First-principles data

NiAs-type chromium monoantimonide (P63/mmc) was studied in r2SCAN meta-GGA, where its wavelength (dip in reflectance) equals 440 nm and its reflectance (dip in reflectance) equals 47 %.
Ta6Nb5Sb (Immm) was studied in r2SCAN meta-GGA, where its wavelength (dip in reflectance) equals 430 nm and its reflectance (dip in reflectance) equals 48 %.
Ca2Ni3CuSb4 (P-4m2) was studied in r2SCAN meta-GGA, where its wavelength (dip in reflectance) equals 550 nm and its reflectance (dip in reflectance) equals 29 %.
Within r2SCAN meta-GGA, Ca4AlSi3 (Pmm2) is found to have a wavelength (dip in reflectance) of 390 nm and a reflectance (dip in reflectance) of 40 %.
SrAuAl4 (Cmcm) was studied in r2SCAN meta-GGA, where its wavelength (dip in reflectance) equals 520 nm and its reflectance (dip in reflectance) equals 60 %.
Nb2Pd9Au (P4/mmm) was studied in r2SCAN meta-GGA, where its wavelength (dip in reflectance) equals 480 nm and its reflectance (dip in reflectance) equals 59 %.
Within r2SCAN meta-GGA, Co3Ru (P63/mmc) is found to have a wavelength (dip in reflectance) of 570 nm and a reflectance (dip in reflectance) of 62 %.
Ru2As3 (C2/m) was studied in r2SCAN meta-GGA, where its wavelength (dip in reflectance) equals 490 nm and its reflectance (dip in reflectance) equals 44 %.
La2ScMg6 (P6/mmm) was studied in r2SCAN meta-GGA, where its wavelength (dip in reflectance) equals 630 nm and its reflectance (dip in reflectance) equals 64 %.
Within r2SCAN meta-GGA, LaYAgAl (F-43m) is found to have a wavelength (dip in reflectance) of 500 nm and a reflectance (dip in reflectance) of 47 %.
Within r2SCAN meta-GGA, YIr2Si4 (Pnma) is found to have a wavelength (dip in reflectance) of 740 nm and a reflectance (dip in reflectance) of 39 %.
RuIrGa2 (P4/mmm) was studied in r2SCAN meta-GGA, where its wavelength (dip in reflectance) equals 680 nm and its reflectance (dip in reflectance) equals 33 %.
La2GaSb4 (P-4m2) was studied in r²SCAN+rVV10, where its wavelength (dip in reflectance) equals 670 nm and its reflectance (dip in reflectance) equals 42 %.
Within r2SCAN meta-GGA, TaNb3Ga2C2 (P3m1) is found to have a wavelength (dip in reflectance) of 580 nm and a reflectance (dip in reflectance) of 47 %.
Nb6O13 (C2/m) was studied in r2SCAN meta-GGA, where its wavelength (dip in reflectance) equals 480 nm and its reflectance (dip in reflectance) equals 11 %.
KTa2Te4 (C2/m) was studied in r²SCAN+rVV10, where its wavelength (dip in reflectance) equals 700 nm and its reflectance (dip in reflectance) equals 28 %.